Simulation summary

| Crystal | Space group | System | Theory | Calculated band-gap energy [eV] |
|---|---|---|---|---|
| Mg<sub>2</sub>C | Fm-3m, no. 225 | uniaxial strain ε = -2% along [111] | hybrid DFT (HSE06) | 1.35 |